## FeHfTa4O13 (Amm2)
DFT-PBE results
formation energy per atom: -2.72 eV per atom

## LiAgIn2Te4 (I-4)
DFT-r2SCAN results
formation energy per atom: -0.58 eV per atom

## PaSe2Cl (P2_1/m)
optB86b-vdW results
formation energy per atom: -1.53 eV per atom

## Pb2PdGe2O7 (C2/c)
DFT-r2SCAN results
formation energy per atom: -1.41 eV per atom

## V2Pt (I4/mmm)
DFT-r2SCAN results
formation energy per atom: -0.39 eV per atom

## K2CaC4 (P4_2/nnm)
DFT-r2SCAN results
formation energy per atom: 0.12 eV per atom

## Ru2ZnB2 (I4_1/amd)
DFT-r2SCAN results
formation energy per atom: -0.21 eV per atom

## NaFe2O3 (C2/m)
r2SCAN+U results
formation energy per atom: -1.63 eV per atom

## ScHfTi (Pmmn)
DFT-r2SCAN results
formation energy per atom: 0.05 eV per atom

## Ba2PdSi2O7 (P-421m)
DFT-r2SCAN results
formation energy per atom: -2.68 eV per atom

## Gd2Ir3BeSi4 (P-4m2)
DFT-r2SCAN results
formation energy per atom: -0.96 eV per atom

## YGe2 (I4_1/amd), no spin
DFT-r2SCAN results
formation energy per atom: -0.57 eV per atom

## SrNiF6 (R-3m)
DFT-r2SCAN results
formation energy per atom: -2.74 eV per atom

## HfOSe (P213)
DFT-PBE results
formation energy per atom: -2.33 eV per atom

## Ta2MnFe (P4/mmm)
DFT-r2SCAN results
formation energy per atom: -0.08 eV per atom

## Cs2AgMnCl6 (Fm-3m)
r2SCAN+rVV10 results
formation energy per atom: -1.75 eV per atom

## hexagonal delafossite silver ferrite
DFT-r2SCAN results
formation energy per atom: -1.12 eV per atom

## Ta4VSi3 (I4/mcm)
DFT-PBE results
formation energy per atom: -0.64 eV per atom

## SrMnSi (P4/nmm)
DFT-r2SCAN results
formation energy per atom: -0.46 eV per atom

## ZnCo3S4 (I-42m)
DFT-r2SCAN results
formation energy per atom: -0.61 eV per atom

## LaLuMgHfO6 (P2_1)
DFT-r2SCAN results
formation energy per atom: -3.61 eV per atom

## Rb3TaTe5 (P-62m)
r2SCAN+rVV10 results
formation energy per atom: -0.84 eV per atom

## KSmGeSe4 (P21)
DFT-PBE results
formation energy per atom: -1.14 eV per atom

## Ba2SiS4 (barium thiosilicate) (Pnma)
r2SCAN+rVV10 results
formation energy per atom: -1.90 eV per atom